Simulation summary

crystal  symmetry  case  method  result
SrLaAgIn  F$\bar{4}$3m, No. 216  (110) slab, 8.2 Å slab  GGA-PBEsol  calculated band gap E$_{g}$ 0.00 eV
Ti3VAl2C2  P-3m1  B substituting for C (site 2 of 3), 8.33% B  BEEF-vdW  DOS within ~0.4 eV of E$_{F}$ 0.467 states/eV per atom
Ti$_{2}$Fe$_{3}$Sb$_{2}$  R3m, No. 160  -  DD-RSH-CAM  calculated largest energy gap near the Fermi level 1.422 eV; calculated electronic gap between occupied and empty levels 1.422 eV
CoPt3  Pmmm  -  PBEsol+SOC  calculated band gap E$_{g}$ 0.00 eV